Computed values

According to r²SCAN+SOC, a neutral vacancy on the Pd sublattice (14-fold site) in MgTi2Pd4Zn (space group R-3m, rhombohedral) (32-atom supercell, referenced to the pure elements) has a defect formation energy of 1.75 eV.

At the DFT (PBEsol) level, a neutral C interstitial in Co2Pt (space group I4/mmm) (27-atom cell, Pt-rich) shows a defect formation energy of 0.73 eV.

At the r2SCAN meta-GGA level, neutral Ti on the As site in Ti4As3 (space group I-43d, cubic) (supercell of 28 atoms, under arsenic-rich conditions) shows a defect formation energy of 5.33 eV.

At the PET-OMat-S (machine-learned potential) level, a neutral vacancy on the Zr sublattice in Hf3Zr3NbN8 (space group R-3m, rhombohedral) (30-atom supercell, referenced to the pure elements) shows a defect formation energy of 3.42 eV.

At the MACE-MPA-0 (machine-learned potential) level, a neutral vacancy on the Rb sublattice in RbK4CuO2Se (space group P4/mmm, tetragonal) (36-atom supercell, referenced to the pure elements) shows a defect formation energy of 0.62 eV.

According to r²SCAN+D3(BJ), a neutral vacancy on the La sublattice in La2Ir4CuAs3 (space group P-4m2, tetragonal) (30-atom supercell, referenced to the pure elements) (remark: doubtful: it includes the strain energy of another functional's geometry) has a defect formation energy of 5.34 eV.

According to SG4, neutral Zr on the Sn site in Zr5AlSn2 (space group C2/c, monoclinic) (32-atom supercell, referenced to the pure elements) (remark: doubtful: it includes the strain energy of another functional's geometry) has a defect formation energy of 2.43 eV.

According to r2SCAN meta-GGA, a neutral Ni vacancy in WRhPtNi (space group I-4m2) (32-atom cell, from the pure elements) has a defect formation energy of 1.36 eV.

According to HSE06 hybrid DFT, a neutral vacancy on the Ba sublattice (site 1 of 2) in Ba6IrPtAu2 (space group R3, rhombohedral) (30-atom supercell, referenced to the pure elements) (remark: doubtful: it includes the strain energy of another functional's geometry) has a defect formation energy of 2.21 eV.

According to r2SCAN meta-GGA, a neutral vacancy on the Cd sublattice in CdZn3S3Se (space group P3m1, trigonal) (32-atom supercell, referenced to the pure elements) has a defect formation energy of 3.91 eV.

According to HSE06 hybrid DFT, a neutral vacancy on the Se sublattice in Zr5Pb3Se (space group P6_3/mcm, hexagonal) (36-atom supercell, referenced to the pure elements) (remark: doubtful: it includes the strain energy of another functional's geometry) has a defect formation energy of 2.17 eV.

According to PET-OMat-S (machine-learned potential), a neutral Au-on-La antisite in La2Pt2Au (space group P4/mbm) (30-atom cell, from the pure elements) has a defect formation energy of 2.35 eV.